{"compound": "single gas-phase pair of neutral Co and Pb atoms", "system": "lowest electronic state found, relative to the separate atoms", "method": "scalar-relativistic LDA", "remark": "not checked against measurements", "interaction energy (0.8 Å apart) [eV]": 476.2, "interaction energy (0.9 Å apart) [eV]": 292.9}
{"compound": "single gas-phase pair of neutral F and Mn atoms", "system": "lowest electronic state found, relative to the separate atoms", "method": "scalar-relativistic ωB97M-V", "remark": "not checked against measurements", "interaction energy (1.5 Å apart) [eV]": -2.683}
{"compound": "an isolated pair of neutral Cs and Os atoms", "system": "lowest electronic state found, relative to the separate atoms", "method": "scalar-relativistic r2SCAN", "remark": "not checked against measurements", "interaction energy (0.9 Å apart) [eV]": 520.0, "interaction energy (1 Å apart) [eV]": 329.2, "interaction energy (1.1 Å apart) [eV]": 210.1}
{"compound": "single gas-phase pair of neutral F and Cl atoms", "system": "lowest electronic state found, relative to the separate atoms", "method": "scalar-relativistic r2SCAN", "remark": "not checked against measurements", "interaction energy (0.1 Å apart) [eV]": 11319.8, "interaction energy (0.125 Å apart) [eV]": 7948.3, "interaction energy (0.15 Å apart) [eV]": 5868.6, "interaction energy (0.2 Å apart) [eV]": 3477.2, "interaction energy (0.25 Å apart) [eV]": 2191.4, "interaction energy (0.3 Å apart) [eV]": 1450.3}